Formula & Case & Method & Remark & Result \\
\hline
interstitial carbon near the interface of nitridated SiO2 on 4H-polytype SiC(11-20) & 0.9 Å into the amorphous SiO2 from interface 2, bonded to 1 N at charge +2, bonded to 1 H + 1 O + 2 Si at charge -2, Fermi level at the VBM of 4H-SiC, against graphite & r2SCAN meta-GGA & one site in one model; includes a wider rearrangement of the stack; the defect moves or rebonds away from this site; not checked against measurements & defect formation energy in charge state -2 10.02 eV \\
interstitial O near the interface of amorphous HfO2 on amorphous InGa3Zn2O8 & 0.1 Å into the amorphous HfO2 from interface 2, bonded to 1 In + 2 O at charge +2, bonded to 2 Ga + 1 In + 1 Zn at charge -2, Fermi level at the VBM of amorphous InGa3Zn2O8, against O2 molecules & HISS & one site in one model; the defect moves or rebonds away from this site; its depth differs with its charge; not checked against measurements & defect formation energy in charge state +1 -1.14 eV \\
interstitial O near the SiO2/Si0.75Ge0.25(001) interface, with Si0.75Ge0.25 strained to match Si & 0.1 Å into the Si0.75Ge0.25 from interface 1, bonded to 2 Si at charge 0, bonded to 2 Si at charge -2, Fermi level at the VBM of Si0.75Ge0.25, against O2 molecules & HSE06 hybrid DFT & one site in one model; its rebonding leaves an atom further out short of a bond; not checked against measurements & defect formation energy in charge state -1 -0.42 eV; defect formation energy in charge state -2 0.35 eV \\
CH3O adsorbed on Mo(321) precovered with 2.4 (Cp) per nm² & 1.67 nm² cell & rev-vdW-DF2 & this method missed its lab check on clean surfaces; the layer has a lower arrangement that the search missed & reaction energy to form it from the gases CH4, H2O and H2 -0.45 eV \\
SiH3SiHSiH3(ads) on Ti5Si3(0001) with Si/Ti termination & - & RPBE//rev-vdW-DF2 & the same calculation in rev-vdW-DF2 missed its lab check; the program warned about an electronic state & energy of formation from SiH4(g) and H2(g) -1.51 eV \\
vacant O site near the boundary between non-crystalline HfO2 and non-crystalline In2O3 & site with 3 Hf and 1 In neighbors in amorphous HfO2, 1.0 Å away from interface 1, electron chemical potential at the a-In2O3 VBM, with respect to O2 molecules & HISS & one site in one model; not checked against measurements & defect formation energy in charge state 0 5.28 eV \\
interstitial Cl in amorphous In-Ga oxide (In:Ga = 1:1) & at a site where it rests at charge -1 as a chloride ion, with Cl bonded to In at 2.46 Å, In at 2.66 Å, Fermi level at the conduction band minimum, against ½Cl2 & HISS & a learned potential made the glass; not checked against measurements; one site in one model & formation energy in charge state -1 -0.59 eV \\
interstitial O near the SiO2/Si0.5Ge0.5(001) interface, with Si0.5Ge0.5 strained to match Si & 1.7 Å into the Si0.5Ge0.5 from interface 1, bonded to 2 Si at charge 0, bonded to 3 Si at charge -2, Fermi level at the VBM of Si0.5Ge0.5, against O2 molecules & HSE06 hybrid DFT & one site in one model; not checked against measurements & defect formation energy in charge state 0 -4.34 eV \\
Cl on O's site in amorphous In-Ga-Zn oxide (In:Ga:Zn = 4:1:1) & at an O site originally bonded to Ga at 2.00 Å, Zn at 2.07 Å, In at 2.27 Å, In at 2.30 Å, Fermi level at the conduction band minimum, against ½Cl2 and ½O2 & r2SCAN meta-GGA & a learned potential made the glass; not checked against measurements; one site in one model & formation energy in charge state +1 0.75 eV \\
CH3CNCH3 on η2-CuAl(001), Al/Cu termination, axes chosen so that b < c < a & - & r2SCAN+rVV10//rev-vdW-DF2 & the same calculation in rev-vdW-DF2 missed its lab check & reaction energy to form it from the gases CH4, NH3 and H2 2.41 eV \\
CH3C(C)NC adsorbed on (110)-oriented, Al/Co-terminated CoAl after prior adsorption of 2.2 I atoms per nm² & surface cell area 0.91 nm² & RPBE//rev-vdW-DF2 & the same calculation in rev-vdW-DF2 missed its lab check on clean surfaces & reaction energy to form it from the gases CH4, NH3 and H2 5.93 eV \\
AlH(EtCp) adsorbed on Al-terminated Ni2Al3(10-11) & - & rev-vdW-DF2 & this method missed its lab check & ΔEf (vs. Al(s), CH4(g), H2(g)) 5.77 eV \\
N on Si's site near the interface of pseudomorphic Si0.75Ge0.25 on Si(001) & 7.9 Å into the Si0.75Ge0.25 from interface 1, at a site bonded to 1 Ge + 3 Si, Fermi level at the VBM of Si0.75Ge0.25, against N2 molecules and Si & HSE06 hybrid DFT & one site in one model; not checked against measurements & defect formation energy in charge state +1 1.48 eV; defect formation energy in charge state 0 1.63 eV; defect formation energy in charge state -1 2.21 eV \\
H interstitial near the Si3N4/GaN(1-100) interface & 2.2 Å into the GaN from interface 2, bonded to 1 N at charge +1, bonded to 3 Ga at charge -1, Fermi level at the VBM of GaN, against H2 molecules & r2SCAN meta-GGA & one site in one model; not checked against measurements & defect formation energy in charge state -1 4.14 eV \\
H_i near the interfaces of ZrO2 with a SiO2 interlayer on Si(001) & 2.7 Å into the amorphous SiO2 from interface 3, the second interface of SiO2 with ZrO2, bonded to 1 O at charge +1, bonded to 1 Si at charge -1, Fermi level at the VBM of Si, against H2 molecules & r2SCAN meta-GGA & one site in one model; not checked against measurements & defect formation energy in charge state +1 0.21 eV \\
Cp adsorbed on Ni/Si-terminated NiSi(111) precovered with 10.4 O per nm² & surface cell area 1.16 nm² & optB88-vdW//rev-vdW-DF2 & the same calculation in rev-vdW-DF2 missed its lab check on clean surfaces; the layer has a lower arrangement that the search missed; the search may have missed a lower arrangement of the layer; may include a further rebuilding of the surface & energy of formation from CH4(g) and H2(g) 5.43 eV; change in adsorption energy relative to the clean surface (positive = weaker binding) 1.11 eV \\